First-principles data

Formula	Symmetry	Case	Functional	Remark	Result
Zn4S3Te	I-42m	-	r2SCAN+D4	-	static dielectric constant ε_0 9.2
YRh₄P₃	P4/mmm	-	DFT (PBEsol)	-	frequency of the lowest Γ-point optical mode (negative values denote imaginary frequencies) 85.09 cm-1; phonon-limited in-plane resistivity ρ_ab at room temperature 27.01 μΩ·cm; phonon-limited electrical resistivity ρ_c at room temperature 21.34 μΩ·cm; electron-phonon interaction constant lambda 0.318; conduction-electron mean free path at room temperature 8.034 nm
ZrNi6Al	P4/mmm	-3% biaxial strain in the (110) plane	EAM (force field)	-	atomic volume 12.1 Å^3/atom
K₂OsO₂BrCl₃	Fmm2	-	r2SCAN meta-GGA	doubtful: the cell and its end members may not have kept one structure	alloy formation enthalpy from the I4/mmm parent compounds K₂OsO₂Cl₄ and K₂OsO₂Br₄ 2.630 meV/atom
NaGaH₄	Cmcm	-	DFT (PBEsol)	-	calculated bandgap 4.49 eV
In₂Ga₂AsP₂Sb	P2	-	DFT (PBEsol)	-	frequency of the lowest Γ-point optical mode (negative values denote imaginary frequencies) 51.57 cm-1
Ag₂Ga₂SSe₃	C2	-	PET-OMAD-S (machine-learned potential)	-	ΔE_f -0.44 eV/atom
MoAlO₄	Cmmm	on the lattice of MoInO4	HSE06 hybrid DFT	without LO-TO splitting	maximum zone-center phonon frequency (no LO-TO splitting) 673 cm-1